Task: estimate the r²SCAN result for Co7Ag (Cm).
Answer: density of states within about 0.4 eV of the Fermi energy 0.789 states/eV per atom, spin polarization P close to the Fermi level -65.99 % and largest local magnetic moment (spin contribution) 1.936 μ_B

Task: estimate the r²SCAN result for MgMoF5 (C2/c) (remark: not the ground state).
Answer: largest local magnetic moment (spin contribution) 1.950 μ_B

Task: estimate the PBEsol result for Mn4Co5Ga (P4/mmm).
Answer: a-axis length 2.821 Å and lattice constant c 14.02 Å

Q: What does PBEsol give for ordered Rb0.5K0.5Cl2 (P-1)?
A: The heat of formation is -1.38 eV/atom.

Q: What does HSE06 give for the K2CdGeSe4(001) surface (I-42m) (16.9 Å film)?
A: The electron affinity (EA) is 5.13 eV.

Task: estimate the PBEsol result for Te substituting for Ga in chalcopyrite CuGaSe2 (I-42d) (1 in 8).
Answer: ΔE_sub 2.85 eV

Q: What does MS-PBEl give for the (100) surface of NiBi (nickel bismuthide) (Cmcm) (5.5 Å film)?
A: The calculated band gap is 0.00 eV.
Measurements on bulk NiBi (B8_1, P63/mmc) find a band gap of 0 eV (a metal, no gap).

Task: estimate the HSE06 result for the (010) surface of InAl3As3Sb (Cm) (8.3 Å film).
Answer: ionization potential (IP) 5.61 eV

Task: estimate the HSE03 result for an As_S center (site 1 of 3) in hexagonal gallium(III) sulfide (1 in 18) (remark: doubtful).
Answer: calculated energy separation between the highest filled and lowest empty states 0.891 eV

Task: estimate the EV93 result for O substituting for F (site 2 of 3) in FrY2F7 (Cmmm) (1 in 21) (remark: doubtful: differences from other cells or methods may come from unequal k-meshes, smearings or other settings).
Answer: largest local magnetic moment (spin contribution) 0.727 μ_B

Task: estimate the PBEsol result for a W_Ti^{0} center in TiWB2 (Amm2) (28-atom cell, from the pure elements).
Answer: formation energy 1.33 eV

Task: estimate the PET-OMat-S (machine-learned potential) result for WCoNi2 (I4/mmm).
Answer: Voigt–Reuss–Hill shear modulus 111.4 GPa, E_VRH 290.0 GPa, elastic constant C11 344.1 GPa, elastic constant C12 226.4 GPa, elastic constant C13 171.2 GPa and elastic constant C33 361.9 GPa

Q: What does HISS give for Pt4Cu5Ge (P-1)?
A: The density of states within about 0.4 eV of the Fermi energy is 0.216 states/eV per atom.

Task: estimate the vdW-DF3-opt2 result for a B_Be center in BeHgS2 (P-4m2) (1 in 8) (remark: doubtful: it includes the strain energy of another functional's geometry).
Answer: ΔE_sub 2.96 eV

Q: What does PBEsol give for a V_Sb^{0} center (4-fold site) in LaCuPdSb2 (P4/nmm) (40-atom cell, from the pure elements)?
A: The formation energy is 0.84 eV.

Task: estimate the HSE06 result for a Cd_Zn center (site 4 of 4) in Zn6SSe5 (R3) (1 in 24).
Answer: calculated largest energy gap near the Fermi level 2.423 eV and calculated energy separation between the highest filled and lowest empty states 2.423 eV

Q: What does M11 give for a Cd_i^{0} center in ordered Cd0.6Zn0.4S (Imm2) (30-atom cell)?
A: The calculated energy separation between the highest filled and lowest empty states is 5.634 eV.

Task: estimate the SCAN+rVV10 result for a vanadium dopant on a Ge site in orthorhombic zinc germanium nitride (1 in 8) (remark: doubtful: it includes the strain energy of another functional's geometry).
Answer: ΔE_sub -1.15 eV

Q: What does MACE-MPA-0 (machine-learned potential) give for the ordered SrS0.8Se0.2(100) surface (C2/m) (6.1 Å film)?
A: The surface formation energy is 1.10 J m⁻².

Q: What does r²SCAN give for an Al_Ge center (site 2 of 4) in Sn3Ge4 (R-3m) (1 in 24)?
A: The a-axis length is 4.290 Å, the lattice constant c is 73.83 Å, the average of the 4 shortest interatomic distances from the doping site is 2.645 Å and the ΔV_atom/V_atom is 0.173 %.

Task: estimate the vdW-DF2 result for LiRuO3 (C2/m).
Answer: density of states within about 0.4 eV of the Fermi energy 0.482 states/eV per atom

Task: estimate the PET-MAD-S 1.6 (machine-learned potential) result for the ScZr5Zn4(110) surface (P4/mmm) (4.6 Å film).
Answer: surface formation energy 1.72 J m⁻²

Q: What does HISS give for the TaWMo2(010) surface (Imm2) (6.7 Å film)?
A: The calculated band gap is 0.00 eV.

Task: estimate the PBEsol result for the CdZn2Te3(100) surface (Cmc21) (6.6 Å film).
Answer: ionization potential (IP) 5.56 eV